DFT results

| compound | space group | method | remark | result |
|---|---|---|---|---|
| AlV2S4 | #141 | r²SCAN | - | D_calc 3.36 g/cc; cohesive energy per atom 4.82 eV per atom |
| NiO(OH) | C2/c | r2SCAN+U | the magnetic order is undecided | maximum on-site magnetic moment 1.67 μB; magnetization 0.34 T; ferromagnetic stabilization energy relative to the lowest competing magnetic order 0.0 meV per magnetic atom |